- CoIrNi$_{2}$Si$_{4}$ (No. 6): GFN1-xTB (tight binding) (remark: doubtful: it relaxed to a cell whose proportions differ from the given one's by over 8%) lowest zone-center optical phonon frequency (negative if imaginary) 88.99 cm^-1